Heusler MnCo2Si, Ga_Si, 1 in 8 / PET-OMat-S (machine-learned potential) / energy of substitution: 0.65 eV
TiCu2Al [Fm-3m], Nb_Ti, 1 in 8 / WC (remark: doubtful: it includes the strain energy of another functional's geometry) / energy of substitution: 0.95 eV